HSE06 on r2SCAN geometries run on low-density amorphous InGaZnO4 (4.75 g/cm³), O atom (bonded to 1 In, 1 Ga and 2 Zn at 1.94 to 2.18 Å), quenched structure 8, no defects (remark: such values missed their lab check; a learned potential made the glass) finished: quadrupole coupling C_Q of ¹⁷O = -5.03 MHz